Computed values

transition-state theory on r2SCAN+rVV10 predicts that tricarbonyl(trimethylenemethane)ruthenium adsorbed on a full inhibitor layer of (dimethylamino)trimethylsilane (bound by SiMe3(NMe2) → SiC3H9* + C2H6N*; 1.2 per nm²), less one molecule per cell, on (110)-oriented W with a (2×1) superstructure of O in threefold hollows (one O per two surface W atoms) (10 Pa gas pressure, 1.70 nm² cell) (remark: not checked against measurements; with estimated vibrations) has a log10 of the fractional coverage of physisorbed or chemisorbed intact molecules in equilibrium with the gas at 250 °C, not counting reactions of -6.8.
transition-state theory on optB88-vdW//r2SCAN+rVV10 gives H2 adsorbed on a full inhibitor layer of N,N-dimethylaniline (bound by PhNMe2 → C8H10N* + ½ H2; 2.2 per nm²) on clean TiN(100) (10 Pa gas pressure, 1.78 nm² cell) (remark: r2SCAN+rVV10 missed its lab check on layers' densities and losses) a log10 of the fractional coverage of physisorbed or chemisorbed intact molecules in equilibrium with the gas at 250 °C, not counting reactions of -7.3.
transition-state theory on optB88-vdW//r2SCAN+rVV10 predicts that RuO4 adsorbed on a full inhibitor layer of 1-octanethiol (bound by OctSH → C8H17S* + ½ H2; 5.7 per nm²) on bare Ru(0001) (1.57 nm² cell, gas at 10 Pa) (remark: not checked against measurements; it binds more strongly between the inhibitors; the adsorbed precursor is ionized, so this holds only at about one per cell; with estimated vibrations) has a log10 of the fractional coverage of physisorbed or chemisorbed intact molecules in equilibrium with the gas at 250 °C, not counting reactions of -4.7.
transition-state theory on ωB97M-V//r2SCAN+rVV10 gives HfCl4 adsorbed on a full inhibitor layer of aniline (bound by aniline + OH* → C6H6N* + H2O; 4.6 per nm²) on hydroxylated m-HfO₂(1̄11) (2.3 terminal OH/nm², 2.3 bridging OH/nm²) (10 Pa gas pressure, 1.31 nm² cell) (remark: not checked against measurements; with estimated vibrations) a log10 of the fractional coverage of physisorbed or chemisorbed intact molecules in equilibrium with the gas at 250 °C, not counting reactions of -9.2.
transition-state theory on optB88-vdW//r2SCAN+rVV10 gives (tert-butylimido)tris(dimethylamido)tantalum adsorbed on clean copper (111) surface (10 Pa gas pressure, 1.48 nm² cell) (remark: not checked against measurements) a log10 of the fractional coverage of physisorbed or chemisorbed intact molecules in equilibrium with the gas at 250 °C, not counting reactions of -3.9.
transition-state theory on rev-vdW-DF2//r2SCAN+rVV10 predicts that (cyclopentadienyl)indium adsorbed on a full inhibitor layer of aniline (bound by aniline + OH* → C6H6N* + H2O; 4.5 per nm²), less one molecule per cell, on a-Al₂O₃ with a surface OH coverage of 7.2 per nm² (10 Pa gas pressure, 1.11 nm² cell) (remark: not checked against measurements; one patch of a glass that a learned potential made; the slab has a lower form; with estimated vibrations) has a log10 of the fractional coverage of physisorbed or chemisorbed intact molecules in equilibrium with the gas at 250 °C, not counting reactions of -9.2.
transition-state theory on ωB97M-V//r2SCAN+rVV10 predicts that bis(1-dimethylamino-2-propoxo)copper adsorbed on a-SiO₂ with a surface OH coverage of 4.1 per nm² (10 Pa gas pressure, 1.45 nm² cell) (remark: not checked against measurements; one patch of a glass that a learned potential made; the slab has a lower form) has a log10 of the fractional coverage of physisorbed or chemisorbed intact molecules in equilibrium with the gas at 250 °C, not counting reactions of 0.0.
transition-state theory on HSE06-D3(BJ)//r2SCAN+rVV10 predicts that (cyclopentadienyl)tris(dimethylamido)hafnium adsorbed on β-Si₃N₄(0001) surface terminated with 6.0 Si-H and 6.0 NH groups per nm² (10 Pa gas pressure, 1.50 nm² cell) (remark: not checked against measurements) has a log10 of the fractional coverage of physisorbed or chemisorbed intact molecules in equilibrium with the gas at 250 °C, not counting reactions of -6.8.